First-principles data

| compound | space group | system | functional | remark | result |
|---|---|---|---|---|---|
| elementary step Al(C2H5)2Cl* → Al(C2H5)2* + Cl* at the Al/Ir-terminated (110) surface of IrAl | - | - | harmonic transition-state theory on r2SCAN+rVV10//rev-vdW-DF2 | the same calculation in rev-vdW-DF2 missed its lab check on barriers | log10 of the forward rate coefficient in s⁻¹ at 200 °C 10.6; log10 of the forward rate coefficient in s⁻¹ at 300 °C 11.0; log10 of the forward rate coefficient in s⁻¹ at 400 °C 11.2; log₁₀(k_−1/s⁻¹), reverse step, per site with θ = 1 for each reacting adsorbate, T = 300 °C 11.6; reactive sticking coefficient at 300 °C (log10) 0.0 |
| amorphous HfO2 between Ti3AlC(001) electrodes | - | O atom (bonded to 3 Hf at 2.13 to 2.25 Å and 1 Ti at 2.31 Å; 2.4 Å into the amorphous HfO2 from the electrode's outer plane) in a stack | PBEsol ΔSCF on r2SCAN geometries | atoms' shifts narrowly missed their lab check; one small model of the interface; the stack's own moments are left out; the oxide's binding energies are probably too high | O 1s binding energy relative to the Fermi level, calibrated to one measured line 531.44 eV |
| a-SiO2 with an OH site density of 4.1 sites/nm² | - | reaction O-H* + Hf(NEtMe)4 → O-Hf(NEtMe)3* + HNEtMe (with further changes of bonds; Hf(NEtMe)4 = tetrakis(ethylmethylamido)hafnium), 1.45 nm² cell, gas at 10 Pa | transition-state theory on r2SCAN+rVV10 | this method missed its lab check on sticking probabilities; an upper limit; no saddle was found; one patch of a glass that a learned potential made; the slab has a lower form | decadic logarithm of the reaction probability per incident molecule at 250 °C 0.0 |
| PO adsorbate on CoSi2(111), Si-terminated | - | - | r2SCAN+rVV10//rev-vdW-DF2 | the same calculation in rev-vdW-DF2 missed its lab check | formation energy E_f with respect to gaseous H2O, PH3 and H2 -1.26 eV |
| amorphous InGaZnO_x (In/Ga/Zn molar ratio 2/1/2) | - | O atom (bonded to 2 In and 2 Zn; 3.20 Å from the defect) at an O vacancy (charge +2; the missing O was bonded to 2 Ga and 1 Zn; nearest metals Zn at 2.1 Å, Ga at 2.3 Å, Ga at 2.8 Å, Zn at 3.1 Å and In at 3.1 Å) | HSE06 on r2SCAN geometries | such values missed their lab check; a learned potential made the glass | NQCC C_Q for ¹⁷O -3.37 MHz |
| the gas-phase protolysis Cu(acac)2 + CH3OH → Cu(CH3O)(acac) + Hacac | - | Hacac: acetylacetone (enol), acac: acetylacetonate | collision-limit rate theory on ωB97M-V//ωB97X-D3(BJ) | this method missed its lab check on rates; no saddle was found, and the real rate may be far lower | upper bound on log10(k∞/cm³ molecule⁻¹ s⁻¹) at 100 °C -21.8; upper bound on log10(k∞/cm³ molecule⁻¹ s⁻¹) at 200 °C -18.7; upper bound on log10(k∞/cm³ molecule⁻¹ s⁻¹) at 300 °C -16.7; upper bound on log10(k∞/cm³ molecule⁻¹ s⁻¹) at 400 °C -15.2 |
| gas-phase reaction ZrPh(OMe)3 → Zr(OMe)3 + Ph | - | - | a collision-limit estimate on r2SCAN-D4//PBE0-D3(BJ) | not checked against measurements | log10 k∞ (s⁻¹), upper bound, 200 °C -15.1; log10 k∞ (s⁻¹), upper bound, 300 °C -9.1; log10 k∞ (s⁻¹), upper bound, 400 °C -4.8 |
| the gas-phase dissociation TaCl3(OEt) → TaCl3 + OEt | - | - | B2GP-PLYP-D3(BJ)//ωB97X-D3(BJ) | not checked against measurements; a ground state's spin is unsure; a structure keeps a stray imaginary mode | bond dissociation energy at 0 K 4.67 eV |
| monoclinic P21/c Hf0.5Zr0.5O2 with 3.12% cation-site Mg doping and 1.56% of O sites vacant for charge compensation | - | clamped to the polar phase's (001) plane at 0% biaxial strain, in its own lowest orientation, one quasi-random Zr16Hf15MgO63 cell | r2SCAN+rVV10 | not checked against measurements | shortest cell edge in the pseudocubic setting 5.038 Å; median of the three pseudocubic lattice parameters 5.241 Å; long-axis lattice parameter of the pseudocubic cell 5.267 Å |
| Si2N2O | Cmc21 | F on O's site next to a vacancy of Si, charge -1, spin 1, about C1 symmetry, nucleus: N with 2 Si at 1.64 to 1.65 Å, 3.1 Å from the atom with the most spin | PBEsol on HSE06 geometries | - | a_iso(¹⁴N) 28.0 MHz; nitrogen-14 anisotropic hyperfine parameter (A∥ − a)/2 5.61 MHz; ¹⁴N nuclear quadrupole coupling constant -2.13 MHz; spin density integrated over the atom's Voronoi cell 0.262 electrons |
| ZnInGaO4 | R3m | Ti-for-Ga substitution, ordered model, charge +1, no free-carrier scattering, 1e20 defects/cm³, averaged over directions | r2SCAN + T-matrix and Boltzmann transport | this method missed its lab check on dopants that give free carriers; the defect's scattering is probably a little low; the real, disordered material conducts heat much less well; probably a little high, from the phonon mesh | relative reduction in κph (300 K) 2.8 %; added lattice thermal resistivity Δ(1/κL) at 300 K 1.2 m K/kW |
| an isolated pair of neutral Be and N atoms | - | lowest electronic state found, head-on collision, by centre-of-mass energy | scalar-relativistic LDA | not checked against measurements | distance of closest approach r0 at E = 1 eV 1.079 Å; distance of closest approach r0 at E = 3 eV 1.019 Å; distance of closest approach r0 at E = 10 eV 0.896 Å; distance of closest approach r0 at E = 30 eV 0.721 Å; distance of closest approach r0 at E = 100 eV 0.4693 Å; distance of closest approach r0 at E = 300 eV 0.3038 Å |
| reaction Ru(PhEt)(chd)* + O* → Ru(chd)* + cyclo[C(CH2CH3)CH(O)CHCHCHCH]* on Ru(10-15) | - | PhEt: ethylbenzene, chd: 1,3-cyclohexadiene | rev-vdW-DF2 | this method missed its lab check; a bond is so stretched that an adsorbate may be little more than its pieces; the saddle is only one stage's, and another may be higher; the barrier may be far too high, as the path may not begin at the reactant's lowest pose; the path may not begin at the reactant's pose; DFT didn't follow the whole path | E_act vs. separately adsorbed reactants 2.63 eV |
| nickel cluster (n = 3) on a bare monoclinic-phase HfO2(-111) substrate | - | lowest form found, unreacted with the surface | DFT-PBEsol | the same calculation in r2SCAN+rVV10 missed its lab check; rests on an intact structure that is metastable against reacting with the surface; a cluster changed between flat and heaped in this method; the heaped form may be barely stable, or a saddle | cluster binding energy per atom vs. separated adatoms on the surface (positive = bound) 1.12 eV; E_detach (one atom to an isolated adatom) 1.61 eV |
| O vacancy in the vicinity of the a-InGaZnO4/a-HfO2 interface | - | 6.3 Å into the amorphous InGaZnO4 from interface 1, at a site bonded to 2 Ga + 1 In | DFT-r2SCAN | one site in one model; one charge is only metastable; the glass itself may hold the carrier; a nearby site is lower; a lower state of another sort isn't counted; includes a wider rearrangement of the stack; not converged with the cell's size; a lower structure may be missing; the same calculation in HSE06 missed its lab check | thermodynamic transition level ε(+2/0) relative to the valence band maximum of amorphous InGaZnO4 1.52 eV |
| gaseous CH | - | name: methylidyne | r2SCAN-D4//ωB97X-D3(BJ) | not checked against measurements | vertical ionization energy 10.95 eV; vertical electron affinity EA_v 1.51 eV; vertical detachment energy of the anion 1.52 eV |